DFT results

tetragonal CrTi4N5 (I4/m, No. 87), double counting: fixed, bands: r2scan, kelvin: 600 / r2SCAN+DMFT at 600 K with a fixed double counting / relative change in resistivity for a tenfold reduction in the assumed scattering rate 49 %